| compound | symmetry | method | shear modulus [GPa] | Young modulus [GPa] |
|---|---|---|---|---|
| Bi2MgO6 | P-31m | r2SCAN+rVV10 | 54 | 139 |
| IrSiP3 | Pc, No. 7 | r²SCAN | 111 | 272 |
| YTaC2 | Pnma | r²SCAN | 106 | 268 |
| NaNi2AlO6 | Pnma, No. 62 | r2SCAN+U+rVV10 | 113 | 280 |
| Ag2CuSbSe4 | I-42m | r2SCAN+rVV10 | 14 | 38 |
| lithium borocarbide | P63/mmc, No. 194 | r2SCAN+rVV10 | 142 | 328 |
| Cd3Al2F12 | Ia-3d, No. 230 | r2SCAN+rVV10 | 35 | 90 |
| Ta2NbCo3Si3 | Amm2, No. 38 | r²SCAN | 130 | 327 |
| NaCrP | P4/nmm, No. 129 | r2SCAN+rVV10 | 27 | 68 |
| AuAl | P21/m, No. 11 | LDA | 31 | 82 |
| lanthanum oxysulfate | C2/c, No. 15 | r²SCAN | 41 | 110 |
| Pd5Te | C2/m, No. 12 | r²SCAN | 36 | 100 |
| Ca2HfO4 | Pmc21, No. 26 | r²SCAN | 66 | 170 |
| RbLuZr2O6 | R-3, No. 148 | r²SCAN | 30 | 77 |
| Tl4TiO4 | I-4, No. 82 | r²SCAN | 10 | 25 |
| La8Gd8Al16O47 | Pm | r²SCAN | 119 | 295 |